DFT results

PBE+D3(BJ) gives trigonal Pt5SSe5Te4 (P3m1) ((0001) biaxial strain, ε = -2%) a strain perpendicular to the (0001) plane of 3.027 %.

PBE+D3(BJ) predicts that trigonal GaInSSe (P3m1) ((0001) biaxial strain, ε = -3%) has a strain perpendicular to the (0001) plane of 2.003 %.